Bi4SSe3Te2 (space group R3m); r²SCAN+D3(BJ) (remark: without LO-TO splitting); top optical phonon 224 cm⁻¹
In2ZrF6 (space group C2/m); SCAN+rVV10 (remark: doubtful: it includes the strain energy of another functional's geometry); energy of formation -3.06 eV per atom
Cu3Au-type Mn3Ge, +2% biaxial strain in the (001) plane; HSEsol (remark: doubtful); volume 16.4 Å³ per atom
BaMgLa2O5 (space group Immm); r²SCAN+D3(BJ)-ATM; lowest optical phonon at the zone centre (negative if imaginary) 22.38 cm⁻¹; mean electronic relative permittivity 4.216; long-wavelength refractive index (mean over directions) 2.053
Cu7Ge (space group Fm-3m); PET-OMAD-S (machine-learned potential); longitudinal speed of sound in a polycrystal 4.652 km/s; transverse speed of sound in a polycrystal 2.180 km/s; elastic Debye temperature 321.4 K
Ir5Ni (space group P4/mmm); PBEsol; density of states within about 0.4 eV of the Fermi level 1.097 states/eV per atom
YCuSe2 (space group P3m1); HSE06; theoretical smallest direct gap 2.546 eV
orthorhombic Ag3Sn, +1% biaxial strain in the (001) plane; MACE-MPA-0 (machine-learned potential); lowest optical phonon at the zone centre (negative if imaginary) 49.44 cm⁻¹